Calculated properties

AuCsSe (#63); r2SCAN and r2SCAN+rVV10; clamped-ion dielectric permittivity ε(∞) 4.50; ionic dielectric constant 2.68; refractive index n 2.12; optical birefringence 0.475; sub-bandgap reflectance 0.129; electronic dipole polarizability 13.4 Å³ per formula unit
LaSrAsTe (#160), absolute temperature 300 K; r2SCAN+rVV10; third-order force as a percentage of the second-order force for classical thermal displacements 18; four-phonon scattering as a percentage of all scattering of heat-carrying phonons 11; off-diagonal contribution to lattice thermal conductivity in percent 1
Sn2Ca5P6 (#55), absolute temperature 300 K; r²SCAN; lattice thermal conductivity (κl) along [100] 1.8 W/mK; lattice thermal conductivity κl in the b direction 1.6 W/mK; lattice thermal conductivity κl in the c direction 3.2 W/mK
BaSi2P2 (#105); r²SCAN; ωLO,max 480 cm^-1